{"compound": "neutral He atom interacting with a neutral Br atom in vacuum", "system": "lowest-energy state found, with respect to the isolated atoms", "method": "scalar-relativistic Hartree-Fock", "remark": "not checked against measurements", "interaction potential at an internuclear distance of 0.7 Å [eV]": 63.21, "interaction potential at an internuclear distance of 0.8 Å [eV]": 39.36, "interaction potential at an internuclear distance of 0.9 Å [eV]": 25.87, "interaction potential at an internuclear distance of 1 Å [eV]": 17.93, "interaction potential at an internuclear distance of 1.1 Å [eV]": 12.69, "interaction potential at an internuclear distance of 1.2 Å [eV]": 9.123}
{"compound": "neutral Al atom interacting with a neutral V atom in vacuum", "system": "lowest-energy state found, with respect to the isolated atoms", "method": "scalar-relativistic PBE0", "remark": "not checked against measurements", "interaction potential at an internuclear distance of 0.15 Å [eV]": 10380.6, "interaction potential at an internuclear distance of 0.2 Å [eV]": 5929.6, "interaction potential at an internuclear distance of 0.25 Å [eV]": 3744.8, "interaction potential at an internuclear distance of 0.3 Å [eV]": 2560.7, "interaction potential at an internuclear distance of 0.35 Å [eV]": 1759.6, "interaction potential at an internuclear distance of 0.4 Å [eV]": 1225.7}